Calculated properties

| formula | system | method | remark | lowest principal value of the elastic dipole (positive if it expands the crystal) (charge 0) [eV] | middle principal value of the elastic dipole (positive if it expands the crystal) (charge 0) [eV] | highest principal value of the elastic dipole (positive if it expands the crystal) (charge 0) [eV] |
|---|---|---|---|---|---|---|
| cubic GaAs | (Mg_Ga–As_Ga) defect complex, in its lowest form at each charge | HSE06 hybrid DFT | - | 4.6 | 6.6 | 7.4 |
| β-Si₃N₄ | (Mg_Si–Al_Si) defect complex, in its lowest form at each charge | HSEsol | the supercell may bias an open shell's anisotropy; not checked against measurements | 8.6 | 12.8 | 28.9 |